{"formula": "tetragonal NbWMo2Ru2Al2", "sg": "P-4m2, #115", "case": "substitutional Zn on the Al site (ZnAl) (site 1 of 2), doped with 25% zinc", "xc": "SCAN", "density of states within about 0.4 eV of the Fermi energy [states/eV per atom]": 0.864}
{"formula": "Ti4Si3Ge", "sg": "Fmmm", "case": "neutral Si vacancy (next to 4 Si and 8 Ti), 32-atom cell", "xc": "DFT (PBE)", "density of states within about 0.4 eV of the Fermi energy [states/eV per atom]": 0.722}